the reaction Mo(N(CH3)2)4* → Mo(N(CH3)2)3* + N(CH3)2* on Si-terminated tetragonal MoSi2(112) precovered with 4.8 I per nm² (1.65 nm² of surface per periodic cell) was studied in harmonic transition-state theory on r2SCAN+rVV10//rev-vdW-DF2 (remark: the same calculation in rev-vdW-DF2 missed its lab check on clean surfaces' barriers; the surface itself rearranges; the layer rearranges into a higher form than its reference, and a lower one may exist; any barrier to entering the layer is left out; only an estimate, as no saddle converged; may be too fast, as any rise to the separated fragments isn't counted), where its common logarithm of the reaction probability per surface collision from the gas phase at 300 °C, layer blocking not included equals -4.6.
Within harmonic transition-state theory on rev-vdW-DF2, Rh(acac)3* ⟶ Rh(acac)2* + acac* over Rh(211) at a precoverage of 5.6 NH nm⁻² (1.78 nm² cell, acac: acetylacetonate) (remark: this method missed its lab check on clean surfaces' barriers; any barrier to entering the layer is left out; DFT didn't follow the whole path; may be too fast, as any rise to the separated fragments isn't counted) is found to have a common logarithm of the reaction probability per surface collision from the gas phase at 300 °C, layer blocking not included of -7.8.